Computed values

Si(100)-(2×1) with the dangling bond of every dimer atom saturated by one H, C atom (in C5H12CuNO; bonded to 3 H and C) of the adsorbed product of the step Si-H* + Cu(dmap)2 → Si-Cu(dmap)* + Hdmap (dmap = 1-dimethylamino-2-propoxo), coverage 0.85 per nm² | PBEsol ΔSCF on r2SCAN+rVV10 geometries (remark: its lab check passed, but had no case like this; the product may have lower forms) | BE(C 1s) relative to E_vac of the surface prior to adsorption (single-line experimental calibration): 289.23 eV
β-Si3N4(0001) surface with 6.0 OH and 6.0 NH groups per nm², C atom (bonded to H, O and 2 C) of intact adsorbed AlMe2(OiPr), coverage 0.67 per nm² | PBEsol ΔSCF on r2SCAN+rVV10 geometries (remark: its lab check passed, but had no case like this; the surface is metastable, as it has a lower form) | BE(C 1s) relative to E_vac of the surface prior to adsorption (single-line experimental calibration): 291.73 eV
α-cristobalite SiO2(101) with OSiMe3 and OH coverages of 2.4 and 2.4 nm⁻², C atom (in a molecule with no bond to the surface; bonded to H, 2 C and Hf; one of 5 alike) of intact adsorbed HfCp(NMe2)3, coverage 0.61 per nm² | r2SCAN ΔSCF on r2SCAN+rVV10 geometries (remark: its lab check passed, but had no case like this; one of several forms of this termination) | BE(C 1s) relative to E_vac of the surface prior to adsorption (single-line experimental calibration): 289.19 eV
Ge(100)-2×1 surface saturated with H–Ge–Ge–OH dimers, all oriented the same way within a row, C atom (in C11H24HfN3; bonded to H, 2 C and Hf; one of 5 alike) of reacted HfCp(NMe2)3 (turned into C11H24HfN3 (with H from the slab, on O)), coverage 0.78 per nm² | r2SCAN ΔSCF on r2SCAN+rVV10 geometries (remark: its lab check passed, but had no case like this; other products may be lower) | BE(C 1s) relative to E_vac of the surface prior to adsorption (single-line experimental calibration): 289.21 eV
AlN(10-10) surface with every topmost Al capped by one NH2 and every topmost N by one H, C atom (in C2H8AlN2; bonded to 2 H, C and Al) of the adsorbed product of the step N-AlEt2* + N2H4 → N-AlEt(NHNH2)* + C2H6 (earlier: AlEt3 monomer binds at N-H and loses Et as C2H6), coverage 1.08 per nm² | PBEsol ΔSCF on r2SCAN+rVV10 geometries (remark: its lab check passed, but had no case like this; the product may have lower forms) | BE(C 1s) relative to E_vac of the surface prior to adsorption (single-line experimental calibration): 287.89 eV
Ir(111), with a quarter layer of O in fcc hollows (2×2), C atom (bonded to 3 H and N; one of 4 alike) of intact adsorbed SiH2(NMe2)2, coverage 0.98 per nm² | r2SCAN ΔSCF on r2SCAN+rVV10 geometries (remark: its lab check passed, but had no case like this; at best metastable, as a reacted form is lower) | EB(C 1s) (EF = 0, calibrated to one experimental line): 285.27 eV
hydroxylated wurtzite ZnO(0001), with 5.6 bridging OH per nm², C atom (bonded to H, O and 2 C) of intact adsorbed iPrOH, coverage 0.92 per nm² | HSE06 ΔSCF on r2SCAN+rVV10 geometries (remark: the slab has an unscreened polarization field; the slab's own field lowers the top's lines by roughly 0.2 eV against the substrate's; at best metastable, as a reacted form is lower; a bond of the surface opens) | BE(C 1s) relative to E_vac of the surface prior to adsorption (single-line experimental calibration): 290.17 eV
hydroxylated rutile SnO2(110), with 4.7 terminal OH and 4.7 bridging OH per nm², C atom (in C4H12N2Sn; bonded to 3 H and N; one of 4 alike) of the adsorbed product of the step O-H* + O-Sn(NMe2)3* → (O)2Sn(NMe2)2* + HNMe2 (earlier: Sn(NMe2)4 binds at O-H and loses NMe2 as HNMe2), coverage 0.78 per nm² | HSE06 ΔSCF on r2SCAN+rVV10 geometries (remark: its lab check passed, but had no case like this; the product may have lower forms) | BE(C 1s) relative to E_vac of the surface prior to adsorption (single-line experimental calibration): 291.29 eV
Ru(0001) (clean surface), C atom (bonded to H and 2 C, and to Ru of the surface; one of 4 alike) of intact adsorbed HfCp2Cl2, coverage 0.99 per nm² | RPBE ΔSCF on r2SCAN+rVV10 geometries (remark: its lab check passed, but had no case like this; partly dissociated, with a bond stretched by over 18%) | EB(C 1s) (EF = 0, calibrated to one experimental line): 284.19 eV
Ta(110) (clean surface), C atom (in C4H12NSi; bonded to 3 H and Si) of reacted SiMe2(NMe2)2 (split into C4H12NSi (on Ta), C2H5N (on Ta) and H (on Ta)), coverage 0.81 per nm² | PBEsol ΔSCF on r2SCAN+rVV10 geometries (remark: its lab check passed, but had no case like this; other products may be lower) | EB(C 1s) (EF = 0, calibrated to one experimental line): 284.22 eV
a-Ta2O5 with OH coverage of 4.7 nm⁻², C atom (in C8H20N2OTa; bonded to 3 H and C; C-C 1.53 Å; one of 4 alike) of the adsorbed product of the step O-Ta(NtBu)(NEt2)2* + H2O → O-Ta(NtBu)(NEt2)(OH)* + HNEt2 (earlier: Ta(NtBu)(NEt2)3 binds at O-H and loses NEt2 as HNEt2), coverage 0.79 per nm² | PBEsol ΔSCF on r2SCAN+rVV10 geometries (remark: its lab check passed, but had no case like this; one small patch, and a learned potential made the glass; the surface is metastable, as it has a lower form; the product may have lower forms) | BE(C 1s) relative to E_vac of the surface prior to adsorption (single-line experimental calibration): 288.89 eV
amine-functionalized monoclinic HfO2(001) bearing 3.8 bridging NH2 and 3.8 bridging OH groups per square nanometer, C atom (bonded to 3 H and O) of intact adsorbed MeOH, coverage 0.95 per nm² | HSE06 ΔSCF on r2SCAN+rVV10 geometries (remark: its lab check passed, but had no case like this; the surface is metastable, as it has a lower form) | BE(C 1s) relative to E_vac of the surface prior to adsorption (single-line experimental calibration): 291.87 eV
bare RuAl(110), C atom (bonded to H and 2 C, and to Ru of the surface; one of 4 alike) of intact adsorbed (benzene)(1,3-cyclohexadiene)ruthenium, coverage 1.00 per nm² | r2SCAN ΔSCF on r2SCAN+rVV10 geometries (remark: its lab check passed, but had no case like this; partly dissociated, with a bond stretched by over 18%; at best metastable, as a reacted form is lower) | EB(C 1s) (EF = 0, calibrated to one experimental line): 283.94 eV
bare amorphous Al2O3, C atom (bonded to 3 H and Ga; one of 2 alike) of intact adsorbed GaMe3, coverage 0.90 per nm² | PBEsol ΔSCF on r2SCAN+rVV10 geometries (remark: its lab check passed, but had no case like this; one small patch, and a learned potential made the glass; partly dissociated, with a bond stretched by over 18%; at best metastable, as a reacted form is lower) | BE(C 1s) relative to E_vac of the surface prior to adsorption (single-line experimental calibration): 289.73 eV
bare monoclinic-phase ZrO2 (-111) substrate, C atom (in C12H29N3Ta; bonded to 3 H and C; C-C 1.52 Å; one of 6 alike) of reacted Ta(NtBu)(NEt2)3 (split into C12H29N3Ta (on O and Zr) and C4H10N (on Zr)), coverage 0.56 per nm² | PBEsol ΔSCF on r2SCAN+rVV10 geometries (remark: its lab check passed, but had no case like this; other products may be lower) | BE(C 1s) relative to E_vac of the surface prior to adsorption (single-line experimental calibration): 290.37 eV
La2O3(0001) (hexagonal phase, clean surface), C atom (bonded to H and 2 C, and to La of the surface) of intact adsorbed hexafluoroacetylacetone (enol), coverage 0.83 per nm² | r2SCAN ΔSCF on r2SCAN+rVV10 geometries (remark: its lab check passed, but had no case like this; a little less sure, as it converged slowly) | BE(C 1s) relative to E_vac of the surface prior to adsorption (single-line experimental calibration): 288.93 eV
OH-terminated bixbyite In2O3(111) with a bridging OH density of 3.4 nm⁻², C atom (in C2H6InO3; bonded to 2 H, O and In) of the adsorbed product of the step O-InMe2* + O3 → O-InMe(CH2-OOOH)* (earlier: InMe3 binds at O-H and loses Me as CH4), coverage 0.56 per nm² | HSE06 ΔSCF on r2SCAN+rVV10 geometries (remark: its lab check passed, but had no case like this; the product may have lower forms) | BE(C 1s) relative to E_vac of the surface prior to adsorption (single-line experimental calibration): 289.92 eV
hydroxylated (001) surface of anatase TiO2 with 4.7 terminal OH groups per nm², C atom (in C11H19O2Ti; bonded to 3 H and C; 4.4 Å above the adsorbate-free surface's top heavy atom; one of 3 alike) of the adsorbed product of the step O-Ti(C5Me5)(OMe)2* + H2O → O-Ti(C5Me5)(OH)(OMe)* + MeOH (earlier: Ti(C5Me5)(OMe)3 binds at O-H and loses OMe as MeOH), coverage 0.78 per nm² | PBEsol ΔSCF on r2SCAN+rVV10 geometries (remark: its lab check passed, but had no case like this; the real surface's full reconstruction is left out; the product may have lower forms) | BE(C 1s) relative to E_vac of the surface prior to adsorption (single-line experimental calibration): 291.16 eV
a-InGaZnO4 with OH coverage of 6.9 nm⁻², C atom (in C6H14O2Ti; bonded to H, O and 2 C; one of 2 alike) of the adsorbed product of the step O-H* + O-Ti(OiPr)3* → (O)2Ti(OiPr)2* + iPrOH (earlier: Ti(OiPr)4 binds at O-H and loses OiPr as iPrOH), coverage 0.86 per nm² | r2SCAN ΔSCF on r2SCAN+rVV10 geometries (remark: its lab check passed, but had no case like this; one small patch, and a learned potential made the glass; the surface is metastable, as it has a lower form; the product may have lower forms) | BE(C 1s) relative to E_vac of the surface prior to adsorption (single-line experimental calibration): 291.28 eV
bare θ-TaN(0001), ending in Ta, C atom (in C6MoO6; bonded to O and Mo; one of 2 alike) of reacted Mo(CO)6 (split into C5MoO5 (on Ta) and CO (on Ta)), coverage 1.12 per nm² | PBEsol ΔSCF on r2SCAN+rVV10 geometries (remark: its lab check passed, but had no case like this; the surface is metastable, as it has a lower form; other products may be lower) | EB(C 1s) (EF = 0, calibrated to one experimental line): 285.68 eV
Mo(110) (clean surface), C atom (bonded to H, 2 C and Ni, and to Mo of the surface; one of 2 alike) of intact adsorbed NiCp2, coverage 0.89 per nm² | RPBE ΔSCF on r2SCAN+rVV10 geometries (remark: its lab check passed, but had no case like this; partly dissociated, with a bond stretched by over 18%; at best metastable, as a reacted form is lower) | EB(C 1s) (EF = 0, calibrated to one experimental line): 284.17 eV
p(2×2)-O/Pt(111) (0.25 ML, fcc hollow), C atom (in C9H9O3Ru; bonded to 3 C and Ru; one of 2 alike) of the adsorbed product of the step Ru(dmbd)(CO)3 → C9H9O3Ru* + H* (Ru(dmbd)(CO)3 dissociates at a C-H bond of one of the diene's methyls; dmbd = 2,3-dimethylbutadiene), coverage 0.94 per nm² | RPBE ΔSCF on r2SCAN+rVV10 geometries (remark: its lab check passed, but had no case like this; the program warned about the relaxation's electronic state; the product may have lower forms) | EB(C 1s) (EF = 0, calibrated to one experimental line): 284.06 eV
W(110) (clean surface), C atom (in C2H4; bonded to 2 H and C, and to 2 W of the surface) of the adsorbed product of the step Et* → CH2=CH2* + H* (earlier: Et is adsorbed alone), coverage 0.88 per nm² | RPBE ΔSCF on r2SCAN+rVV10 geometries (remark: its lab check passed, but had no case like this; the product may have lower forms) | EB(C 1s) (EF = 0, calibrated to one experimental line): 284.21 eV
Co(0001) (clean surface), C atom (bonded to H, 2 C and Mo, and to Co of the surface) of intact adsorbed Mo(C6H6)2, coverage 1.19 per nm² | RPBE ΔSCF on r2SCAN+rVV10 geometries (remark: its lab check passed, but had no case like this; partly dissociated, with a bond stretched by over 18%) | EB(C 1s) (EF = 0, calibrated to one experimental line): 284.19 eV